Computed values

formula & space group & method & remark & density of states within about 0.2 eV of the Fermi energy [states/eV per atom] & mean Fermi velocity ⟨v$_F$⟩ [10⁵ m/s] \\
\hline
PtAg & Pmmn & r2SCAN & doubtful & 0.386 & 8.521 \\